Simulation summary

| Crystal | Symmetry | Functional | Remark | Result |
|---|---|---|---|---|
| intermetallic NiIr2Zn | Cm | DFT-r2SCAN | - | shortest Ni–Zn bond length 2.54 Å; minimum Ir–Ir interatomic distance 2.58 Å |
| TaMnGe | P-62m | DFT-r2SCAN | - | abs(m_spin) on Mn (SOC) 2.95 μB; total m_s (with SOC) 0.82 μB per formula unit |
| intermetallic SrCu4Al6 | P-6m2 | DFT-r2SCAN | - | bare plasma frequency ω_pl 4.61 eV; rms band velocity at the Fermi level 7.47 ×10⁵ m/s; ρ·λ 19.3 ×10⁻¹⁶ Ω m²; smallest principal plasma frequency 3.92 eV; largest principal value of ω_p 5.74 eV; ρλ product along the best axis 12.6 ×10⁻¹⁶ Ω m² |
| Y5Cr2C7 (yttrium chromium carbide) | Cmmm | DFT-r2SCAN | - | Y 4d projected DOS at the Fermi level (states/eV per Y atom) 0.31; Cr 3d projected DOS at the Fermi level (states/eV per Cr atom) 0.70; C 2p projected DOS at the Fermi level (states/eV per C atom) 0.086 |
| intermetallic Mg6Pd5Au | Cmmm | DFT-r2SCAN | - | L* value 84; redness (a*) 5; CIE 1976 b* coordinate 11; C* 12 |
| YbH2 | Fm-3m | DFT-r2SCAN | - | mean atoms-in-molecules (AIM) basin volume for Yb 16.1 Å^3; mean atoms-in-molecules (AIM) basin volume for H 9.7 Å^3 |
| intermetallic Ti2VRh9 | P4/mmm | DFT-r2SCAN | metallic, and in good metals electrons carry most of the heat | K/μ 1.73; longitudinal speed of sound 6.54 km/s; transverse speed of sound 3.73 km/s; mean sound velocity v_m 4.15 km/s; Debye temperature θ_D 515 K; glass limit of κ_lat 1.4 W m⁻¹ K⁻¹ |
| C3H6BiN9O | P21/c | r2SCAN+rVV10 | - | energy above the convex hull 388 meV/atom; E_coh per atom 4.20 eV atom⁻¹; ρ_calc 2.92 g cm⁻³; formation energy per atom including spin-orbit coupling 0.112 eV atom⁻¹ |
| intermetallic Y3Ag4Zn2 | Amm2 | DFT-r2SCAN | - | hyperbolic bandwidth 0.00 eV; average interband ε₂ between 800 and 2500 nm 36 |
| Ca2PtIrO6 (calcium platinum iridium oxide) | C2/m | DFT-HSE06 | - | magnitude of the largest Ir magnetic moment within atomic spheres 0.49 μB |
| KNa2H3 (potassium sodium hydride) | P-3m1 | DFT-r2SCAN | - | n-type DOS effective mass 1.5 m₀; conduction-band effective DOS at 300 K 4.6e+19 cm⁻³; E_CB2 − E_CB1 1.14 eV; effective hole mass 2.5 m₀; density-of-states mass m_d* for holes 16 m₀; valence-band effective DOS at 300 K 1.6e+21 cm⁻³ |
| 3R beta-CuSCN | R3m | DFT-r2SCAN | - | K/μ 3.22; longitudinal speed of sound 5.01 km/s; transverse speed of sound 2.35 km/s; mean sound velocity v_m 2.64 km/s; Debye temperature θ_D 306 K; glass limit of κ_lat 0.82 W m⁻¹ K⁻¹ |